Crystal, Symmetry, System, Functional, Remark, Conduction-band effective mass [m_e]
O4 Sc1 Ta1, #115, -, LDA, doubtful, 0.61
F4 K1 Mg1 Na1, #107, ε_biax = -2.4% in the (001) plane, PBE+rVV10L, -, 0.57
Mg1 S3 Ti1, #99, -, r²SCAN, doubtful, 0.55
β-Sn₃N₄, #176, "under uniaxial strain of -4.5% in the [0001] direction, other dimensions fixed", PBEsol, doubtful: the gap is so narrow that the bands may be inverted, 0.10